Simulation summary

According to HSEsol, the (010) surface of BaBi2O6 (Fddd) (4.0 Å film) has a theoretical band gap Eg of 2.99 eV. In experiments on bulk BaBi2O6 (PbSb2O6 type, P-31m), the band gap is 1.93 eV.
According to vdW-DF3-opt1, the (010) surface of Hf2ZrRhAu2Al3 (Amm2, No. 38) (17.4 Å film) has a theoretical band gap Eg of 0.00 eV.
At the DFT-PBEsol level, the (10-11) surface of BaCu4P2 (R-3m, No. 166) (6.9 Å film) shows a theoretical band gap Eg of 0.00 eV.
At the DFT-r2SCAN level, the (10-10) surface of Sc3Zn4Si2 (P-62m, No. 189) (22.2 Å film) shows a work function Φ of 3.38 eV.
According to GAM, Ge substituting for As in SC16 GaAs (Pa-3) (1 in 16) (remark: doubtful: it includes the strain energy of another functional's geometry) has a substitution energy E_sub of 1.01 eV.
According to DFT-PBEsol, Ru2CoAl3 (P4/mmm) has an E_f of -0.62 eV per atom.
At the DFT-HSE06 level, the (110) surface of Cd3HgO4 (Pmn21) (9.6 Å film) shows a VBM depth below vacuum of 6.68 eV.
At the DFT (LDA) level, the point defect Cd_Al (site 1 of 3) in FeAl6 (Cmcm, No. 63) (1 in 24) shows an average DOS within approximately ±0.4 eV of the Fermi level of 0.336 states/eV per atom.
At the DFT-PBEsol level, the point defect Bi_Sb in copper(I) hexafluoroantimonate (CuSbF6) (Fm-3m, No. 225) (1 in 4) shows a substitution energy E_sub of -0.39 eV.
According to HSE06+D3(BJ), TaNiTe2 (Pmna, No. 53) has a theoretical band gap Eg of 0.00 eV.
According to DFT-r2SCAN, the point defect V_Ru^× (next to 6 Ru, 7 Si and 1 Ti) in TiRu6Si5 (C2/m, No. 12) (36-atom cell, from the pure elements) (remark: doubtful) has an E_f of 2.09 eV.
According to DFT-HSE06, the point defect F_i^× in LaNiO6At (P312, No. 149) (27-atom cell, from the pure elements) (remark: doubtful: it includes the strain energy of another functional's geometry) has an E_f of -1.42 eV.
According to MS-PBEl, a slab model of the (0001) surface of Ti3W4 (about 13 Å thick ({111} on the underlying cubic axes), with Ta for the outermost W) has an average DOS within approximately ±0.2 eV of the Fermi level of 1.331 states/eV per atom.
At the optB88-vdW level, the point defect Co_Ir^× in IrCo2Al4 (R-3m, No. 166) (28-atom cell) shows an average DOS within approximately ±0.4 eV of the Fermi level of 0.617 states/eV per atom.
At the DFT-PBEsol level, the point defect V_Ge^× in TiPdGe (P-6m2, No. 187) (36-atom cell, from the pure elements) shows an E_f of 2.95 eV.
According to DFT-r2SCAN, the (110) surface of ordered CoGe0.2Si0.8 (P4/m, No. 83) (18.1 Å film) has a work function Φ of 4.61 eV.